First-principles data

At the MACE-MPA-0 (machine-learned potential) level, HfTaNb₂Si₈ [Imm2] shows an average volume per atom of 15.2 Å^3/atom. At the PET-OMat-S (machine-learned potential) level, CoNiAl [Cm] (+1% biaxial strain in the (001) plane) shows an average volume per atom of 11.7 Å^3/atom. According to LDA, CuAu-ordered Ga2SbAs [P-4m2] has an average volume per atom of 24.9 Å^3/atom. According to PBEsol, Sc₃C₂Cl [P-3m1] has an electron effective mass m* of 0.31 m_0. According to r2SCAN+D3(BJ), cubic Sb₂O₃ (+0.5% biaxial strain in the (001) plane) has a crystal density of 5.688 g cm⁻³, an average nearest-neighbor distance of 1.987 Å, a minimum first-shell distance around Sb of 1.987 Å, a longest Sb–X distance (X = first-shell neighbor) of 1.988 Å and a lattice strain perpendicular to the (001) planes of -0.295 %. In experiments on unstrained Sb2O3 (senarmontite, Fd-3m), the density is 5.6 g/cm³ (specific gravity of mineral). According to AM05, ordered Mg₀.₅Zn₀.₅O [P3m1] has an electron effective mass m* of 0.26 m_0. At the r2SCAN level, ScCo₄Si [P-6m2] shows a magnetic moment per atom of 0.94 μ_B/atom. At the PET-MAD-S 1.6 (machine-learned potential) level, Pt2SSe3 [P-1] (remark: doubtful: it includes the strain energy of another functional's geometry) shows a ΔHf of -0.43 eV atom⁻¹.